Computed values

PBEsol gives RbTlO (space group R3m) an electron band mass of 0.26 m0.
PBEsol gives Mg$_3$Zn$_3$Se$_4$Te$_2$ (space group P3m1) an electron band mass of 0.15 m0.
r²SCAN predicts that MgCd$_2$Zn$_2$Se$_5$ (space group Imm2) has an electron band mass of 0.14 m0.
PBEsol gives BaAg$_2$SiTe$_2$SSe (space group Cm) an electron band mass of 0.16 m0.
HSE06 gives Sn$_2$PbZnSeTe$_3$ (space group Amm2) (remark: doubtful: the gap is so narrow that the bands may be inverted) an electron band mass of 0.17 m0.
PBEsol predicts that NaLaHf$_2$O$_6$ (space group R3) (remark: doubtful) has an electron band mass of 2.11 m0.
LMBJ predicts that Al3GaTe6 (space group P1) has an electron band mass of 0.37 m0.
PBEsol predicts that InAl$_2$GaBAs$_5$ (space group Cm) has an electron band mass of 0.33 m0.
r²SCAN gives CaTlSbI4Br2 (space group C2) (remark: doubtful) an electron band mass of 1.30 m0.
HLE17 gives NaAsSe$_3$ (space group C2/m) (remark: doubtful) an electron band mass of 0.95 m0.
r²SCAN gives Li$_2$SiSSe$_2$ (space group Imm2) an electron band mass of 0.44 m0.
AM05 gives Sc$_3$InO$_6$ (space group R-3) an electron band mass of 0.87 m0.
r²SCAN+D3(BJ)-ATM predicts that Bi$_3$SbO$_2$Te$_4$ (space group Cm) has an electron band mass of 0.21 m0.
PBEsol predicts that K2AuH5 (space group I4mm) has an electron band mass of 0.79 m0.
HSE06 predicts that Na3Tl2Br5 (space group C2/m) (remark: doubtful) has an electron band mass of 0.68 m0.
r²SCAN+D3(BJ) gives ordered Sb2S0.5Se0.5Te2 (space group Cm) an electron band mass of 0.14 m0.
rev-vdW-DF2 gives AlIn$_4$P$_4$Sb (space group P1) an electron band mass of 0.05 m0.
r²SCAN gives Sr$_2$NaO$_2$Br (space group R-3m) an electron band mass of 0.60 m0.
PBEsol predicts that Bi$_2$VSbO$_8$ (space group I-4) (remark: doubtful: two programs disagree under PBEsol) has an electron band mass of 2.76 m0.
WC gives Cs$_2$ZnCl$_2$Br$_2$ (space group I4/mmm) an electron band mass of 0.49 m0.
r²SCAN predicts that Hg2Zn3S5 (space group R3m) has an electron band mass of 0.13 m0.
vdW-DF-C09 predicts that K$_2$CdGeO$_4$ (space group I-4) has an electron band mass of 0.39 m0.
r²SCAN gives ZnTa$_2$N$_4$ (space group Fd-3m) an electron band mass of 0.22 m0.
PBEsol predicts that Fr$_4$CuBr$_3$ (space group Cmmm) has an electron band mass of 0.52 m0.
r²SCAN predicts that La$_3$YO$_8$ (space group Cm) has an electron band mass of 0.72 m0.
r²SCAN gives Pb6CdS7 (space group I4/mmm) an electron band mass of 0.26 m0.
r²SCAN predicts that Mg$_3$Cd$_4$S$_5$Se$_2$ (space group R3m) has an electron band mass of 0.21 m0.
HISS gives Mg5NiO6 (space group C2/m) (remark: doubtful) an electron band mass of 4.65 m0.
r²SCAN gives LaNaSeTe (space group R-3m) an electron band mass of 1.64 m0.
HISS gives Mg$_5$S$_4$Se (space group I4/mmm) (remark: doubtful) an electron band mass of 0.34 m0.
PBEsol gives Al$_2$BiSbO$_8$ (space group Cmmm) an electron band mass of 0.19 m0.
LDA predicts that Cu$_2$InAlO$_4$ (space group C2/m) has an electron band mass of 0.51 m0.